{"formula": "beta-ZrSi", "case": "(100) surface, slab thickness = 5.6 Å", "xc": "HSE06", "remark": "doubtful: it includes the strain energy of another functional's geometry", "surface energy [J/m2]": 2.5}
{"formula": "orthorhombic Sc3CoAg2", "sg": "Cmmm, orthorhombic", "case": "(010) surface, slab thickness = 13.7 Å", "xc": "r2SCAN", "surface energy [J/m2]": 1.4}
{"formula": "frankdicksonite (BaF2)", "case": "(110) surface, slab thickness = 8.7 Å", "xc": "LDA (VWN)", "remark": "doubtful: it includes the strain energy of another functional's geometry", "surface energy [J/m2]": 0.5, "expt.": "BaF2 (Fm-3m): surface energy 0.28 J/m² (single crystal, solid-vapour)"}
{"formula": "orthorhombic BaNiSi", "sg": "Cmce, orthorhombic", "case": "(001) surface, slab thickness = 15.0 Å", "xc": "BEEF-vdW", "remark": "doubtful: it includes the strain energy of another functional's geometry", "surface energy [J/m2]": 1.1}
{"formula": "tetragonal SrMg2PtSi", "sg": "I4mm, tetragonal", "case": "(100) surface, slab thickness = 4.4 Å", "xc": "PBEsol", "surface energy [J/m2]": 1.0}
{"formula": "rhombohedral KO3I", "case": "(11-20) surface, slab thickness = 9.2 Å", "xc": "MACE-MPA-0 (machine-learned potential)", "surface energy [J/m2]": 0.2}
{"formula": "monoclinic La2Ni3Si2", "sg": "C2/m, monoclinic", "case": "(001) surface, slab thickness = 5.9 Å", "xc": "r2SCAN", "surface energy [J/m2]": 1.5}
{"formula": "tetragonal RuPt", "sg": "P4/mmm, tetragonal", "case": "(110) surface, slab thickness = 5.7 Å", "xc": "r2SCAN+rVV10", "remark": "doubtful: it includes the strain energy of another functional's geometry", "surface energy [J/m2]": 2.9}
{"formula": "tetragonal La3GeN", "sg": "P4/mbm, tetragonal", "case": "(100) surface, slab thickness = 10.5 Å", "xc": "rev-vdW-DF2", "remark": "doubtful: it includes the strain energy of another functional's geometry", "surface energy [J/m2]": 0.9}
{"formula": "Cd2OS", "sg": "I-42d", "case": "(110) surface, 7.7 Å film", "xc": "LDA", "remark": "doubtful: it includes the strain energy of another functional's geometry", "surface energy [J/m2]": 0.6}
{"formula": "cubic TaFeRhZn", "sg": "F-43m, cubic", "case": "(110) surface, slab thickness = 6.4 Å", "xc": "r2SCAN", "surface energy [J/m2]": 2.2}
{"formula": "orthorhombic TiCu2", "sg": "Cmcm, orthorhombic", "case": "(010) surface, slab thickness = 9.0 Å", "xc": "SevenNet-l3i5 (machine-learned potential)", "surface energy [J/m2]": 1.4}
{"formula": "rhombohedral BaAuZnIn", "sg": "R3m, rhombohedral", "case": "(11-20) surface, slab thickness = 4.5 Å", "xc": "LDA", "remark": "doubtful: it includes the strain energy of another functional's geometry", "surface energy [J/m2]": 0.9}
{"formula": "orthorhombic YWN2", "sg": "Pnma, orthorhombic", "case": "(001) surface, slab thickness = 15.6 Å", "xc": "rev-vdW-DF2", "remark": "doubtful: it includes the strain energy of another functional's geometry", "surface energy [J/m2]": 2.6}
{"formula": "tetragonal LaRhNiSnAs", "sg": "P4/nmm, tetragonal", "case": "(100) surface, slab thickness = 4.3 Å", "xc": "LDA", "remark": "doubtful: it includes the strain energy of another functional's geometry", "surface energy [J/m2]": 1.2}
{"formula": "Ni4Au2Si7", "sg": "C2/m", "case": "(001) surface, 7.5 Å film", "xc": "rMS-RPBEl", "remark": "doubtful: it includes the strain energy of another functional's geometry", "surface energy [J/m2]": 1.9}